## FeInMoO6 [P21]
r2SCAN+U results
incompressibility: 95 GPa

## chalcopyrite beryllium silicon nitride [I-42d]
diffusion Monte Carlo on cohesion (with LDA's fixed nodes) results
DMC cohesive energy: 5.85 eV per atom